Simulation summary

Ba$_5$Bi$_2$Sb (#55) by r2SCAN+rVV10 → 5p-projected electron count per Ba site in the occupied bands 6.0, normalized first moment of the occupied Ba 5p projected density of states about E$_F$ -14.54 eV, 6s-projected electron count per Bi site in the occupied bands 1.9, normalized first moment of the occupied Bi 6s projected density of states about E$_F$ -10.35 eV, 6p-projected electron count per Bi site in the occupied bands 4.9, normalized first moment of the occupied Bi 6p projected density of states about E$_F$ -1.85 eV
C$_8$H$_{12}$Br$_2$O$_4$ (#14) by r2SCAN+rVV10 → 2p-projected electron count per C site in the occupied bands 2.7, carbon 2p band centre (filled states only, valence band top at zero) -4.54 eV, 1s-projected electron count per H site in the occupied bands 0.7, hydrogen 1s band centre (filled states only, valence band top at zero) -4.62 eV, 2p-projected electron count per O site in the occupied bands 4.4, oxygen 2p band centre (filled states only, valence band top at zero) -3.28 eV
C$_{16}$H$_6$S$_6$ (#14) by r2SCAN+rVV10 → 2p-projected electron count per C site in the occupied bands 3.1, 1s-projected electron count per H site in the occupied bands 0.7, hydrogen 1s band centre (filled states only, valence band top at zero) -7.26 eV, 3p-projected electron count per S site in the occupied bands 3.9, sulfur 3p band centre (filled states only, valence band top at zero) -4.38 eV
La$_4$CBiSb (#63) by r2SCAN+rVV10 → 5d-projected electron count per La site in the occupied bands 2.0, 4f-projected electron count per La site in the occupied bands 0.2, normalized first moment of the occupied La 4f projected density of states about E$_F$ -1.74 eV, 2p-projected electron count per C site in the occupied bands 3.0, normalized first moment of the occupied C 2p projected density of states about E$_F$ -2.12 eV, 6s-projected electron count per Bi site in the occupied bands 1.6
Cu$_{10}$Si$_3$ (#176) by DFT-r2SCAN → 3d-projected electron count per Cu site in the occupied bands 9.8, normalized first moment of the occupied Cu 3d projected density of states about E$_F$ -3.68 eV, 3p-projected electron count per Si site in the occupied bands 3.5, normalized first moment of the occupied Si 3p projected density of states about E$_F$ -4.46 eV
RbSi$_3$BO$_8$ (#5) by DFT-r2SCAN → 2p-projected electron count per O site in the occupied bands 5.1, oxygen 2p band centre (filled states only, valence band top at zero) -3.08 eV
ordered Mg$_{0.5}$Zn$_{0.5}$WN$_2$ (#164) by DFT-r2SCAN → 3d-projected electron count per Zn site in the occupied bands 10, zinc 3d band centre (filled states only, valence band top at zero) -7.80 eV, 5d-projected electron count per W site in the occupied bands 4.0, tungsten 5d band centre (filled states only, valence band top at zero) -4.76 eV, 2p-projected electron count per N site in the occupied bands 4.4, nitrogen 2p band centre (filled states only, valence band top at zero) -5.47 eV
CaSnTeO$_6$ (#163) by DFT-r2SCAN → 5s-projected electron count per Sn site in the occupied bands 0.7, tin 5s band centre (filled states only, valence band top at zero) -5.94 eV, 5p-projected electron count per Sn site in the occupied bands 0.9, tin 5p band centre (filled states only, valence band top at zero) -3.48 eV, 5s-projected electron count per Te site in the occupied bands 0.7, tellurium 5s band centre (filled states only, valence band top at zero) -8.95 eV